Simulation summary

According to DFT (r2SCAN), Pd4SnSb3 (space group Imm2) has a r2SCAN logarithmically averaged phonon energy ħω_log of 9.0 meV, an intrinsic London penetration depth calculated with r²SCAN of 41 nm, an intrinsic coherence length ξ$_0$ from r²SCAN of 1733 nm and a λ$_{ep}$⟨(ħω)²⟩ with the r²SCAN functional of 62 meV².
At the r2SCAN+U level, NiGaCrO$_4$ (space group #91) shows a density of 5.74 g/cm3 and a decomposition energy (negative if stable) of -29 meV/atom.
According to r2SCAN, from the optical spectrum, Ti2FeSi2 (space group C2/m) (wavelength: 633, thickness: 10) has an intraband plasma frequency of 2.26 eV.
At the HSE06, on the structure from r2SCAN+U level, iron cobaltite (Co$_2$FeO$_4$) (space group #74) shows an ε$_{inf}$ of 5.47.
At the r2SCAN+rVV10 level, SnGeO4 (space group Cmmm) shows a bulk elastic modulus of 236 GPa.
At the hybrid DFT (HSE06) level, AgAl$_3$As$_2$Se$_2$ (space group #115) shows a magnetic moment per atom of 0.00 μB per atom.
At the r2SCAN+U level, AgV$_2$O$_6$ (space group #2) shows a bulk elastic modulus of 100 GPa.
At the DD-r2SCANH with spin-orbit coupling level, InAlN$_2$ (space group #26) shows a computed band gap of 3.03 eV. When Al0.5In0.5N (alloy, wurtzite, P63mc) is measured, the optical gap is 2.56 eV (film, sputtered on sapphire, degenerate n-type 10^20-10^21 cm-3, Burstein-Moss shifted).
At the r2SCAN+U level, Na$_3$Mn$_2$SbO$_6$ (space group #12) (remark: without scattering by spins) shows a lattice thermal conductivity along the a axis at 300 K from the Boltzmann transport equation with r2SCAN+U of 6.34 W/mK, a b-axis lattice thermal conductivity κ$_l$ at T = 300 K from Boltzmann transport theory at the r²SCAN+U level of 6.07 W/mK, a r²SCAN+U Boltzmann transport lattice thermal conductivity κ$_{lat}$ along [001] at 300 K of 4.64 W/mK, a maximum directional κ$_L$ at 300 K from the r2SCAN+U phonon Boltzmann transport equation of 6.35 W/mK and a directionally averaged isotopically pure lattice thermal conductivity κ$_{lat}$ at 300 K from the Boltzmann transport equation with r²SCAN+U of 5.65 W/mK.
At the DFT (PBEsol) level, Sc$_5$S$_6$ (space group #12) shows a computed band gap of 0.00 eV.
According to DD-RSH-CAM with spin-orbit coupling, Al2Sn4O11 (space group P-1) has a computed E$_g$^dir − E$_g$ (DD-RSH-CAM) of 0.28 eV.
At the DFT (r2SCAN) level, TiMoS$_3$ (space group #11) shows a magnetic moment per atom of 0.00 μB per atom.